Ni4Hf3As4 (P1), tin-for-arsenic substitution (Sn_As) (site 1 of 4), site fraction 1/12 by r2SCAN+SOC → density of states within about 0.4 eV of the Fermi level 0.347 states/eV per atom
Ir (I4/mmm), rhenium at a substitutional site (Re_Ir), site fraction 1/36 by r2SCAN-L → density of states within about 0.4 eV of the Fermi level 0.950 states/eV per atom
Ba2NiBiO6 (Fm-3m), Mn substituting for Ni, 1 in 4 by HSE06 → density of states within about 0.4 eV of the Fermi level 0.065 states/eV per atom, spin polarisation near the Fermi level 95.80 %, net spin moment of the cell 7 μB, largest spin moment on one atom 2.922 μB
MoNb2SiGe (Pmc21) by r2SCAN → density of states within about 0.4 eV of the Fermi level 0.589 states/eV per atom, shear modulus (Hill average) 116.5 GPa, Young's modulus (Hill average) 294.1 GPa, energy of mixing from Nb2MoSi2 and Nb2MoGe2 in the P4/mbm structure 1.015 meV/atom, Poisson's ratio (Hill average) 0.262, longitudinal speed of sound in a polycrystal 6.695 km/s
B2 AlIr (Pm-3m), scandium-for-iridium substitution (Sc_Ir), doped with 12.5% scandium by r2SCAN → density of states within about 0.4 eV of the Fermi level 0.402 states/eV per atom
IrNb (Pmma), magnesium-for-niobium substitution (Mg_Nb) (site 2 of 2), site fraction 1/12 by HSEsol (remark: doubtful: this method may have relaxed the cell to another structure than the given one) → density of states within about 0.4 eV of the Fermi level 0.414 states/eV per atom
Ti5VC2N4 (Cm), W substituting for Ti (site 4 of 5), 1 in 15 by AM05 → density of states within about 0.4 eV of the Fermi level 0.410 states/eV per atom
Mg3Sc3Rh2 (P-62m), neutral Mg vacancy, 24-atom cell by PBEsol → density of states within about 0.4 eV of the Fermi level 0.724 states/eV per atom
Ca4In3 (R-3), neutral Ca vacancy (next to 8 Ca and 6 In), 28-atom cell by HSE06 → density of states within about 0.4 eV of the Fermi level 0.456 states/eV per atom
AlTi3 (Pm-3n), mercury-for-aluminum substitution (Hg_Al), site fraction 1/8 by OFR2 → density of states within about 0.4 eV of the Fermi level 1.377 states/eV per atom
Nb (Im-3m) by HSE12s → density of states within about 0.4 eV of the Fermi level 1.284 states/eV per atom
lacunar spinel GaNb4S8, neutral niobium-site vacancy (V_Nb), 26-atom supercell by PBEsol → density of states within about 0.4 eV of the Fermi level 0.473 states/eV per atom
SnIn2Rh2 (P4/mbm), germanium-for-tin substitution (Ge_Sn), site fraction 1/6 by r2SCAN+D3(BJ)-ATM → density of states within about 0.4 eV of the Fermi level 0.421 states/eV per atom
Ga4PdPt3Ba2 (C222) by optB88-vdW → density of states within about 0.4 eV of the Fermi level 0.530 states/eV per atom
Ni2Ge (P-62m), aluminum-for-germanium substitution (Al_Ge) (site 1 of 2), site fraction 1/9 by r2SCAN → density of states within about 0.4 eV of the Fermi level 0.553 states/eV per atom
Sn2IrRhBa (I-4m2), cesium-for-barium substitution (Cs_Ba), site fraction 1/5 by r2SCAN+D3(BJ)-ATM → density of states within about 0.4 eV of the Fermi level 0.354 states/eV per atom